Calculated properties

We ran r2SCAN+rVV10 on the reaction O-WF5* + SiH4 → O-WHF4* + SiH3F (ligand swap with a co-reactant; following O-H* + WF6 → O-WF5* + HF; the grafted W is bonded to one O of the surface) on α-cristobalite SiO2(101) with 4.9 single silanols per nm² (1.63 nm² cell) and found that its zero-point correction to the activation barrier (from the adsorbed state) is 0.06 eV, its zero-point correction to the transition-state energy (relative to the separated reactants) is 0.10 eV, its zero-point correction to the adsorption energy before reaction is 0.04 eV and its zero-point correction to the reaction energy (from the separated reactants to the separated products) is 0.04 eV.
When the reaction SiH4(g) → SiH3* + H* (dissociative adsorption) at neighbouring atoms of two dimers in one row (bare Si and bare Si) on clean silicon (001) surface with a 2×1 reconstruction (2.36 nm² surface cell) is calculated with r2SCAN+rVV10, the zero-point correction to the activation barrier (from the adsorbed state) is -0.05 eV, the zero-point correction to the transition-state energy (relative to the separated reactants) is -0.01 eV and the zero-point correction to the adsorption energy before reaction is 0.04 eV.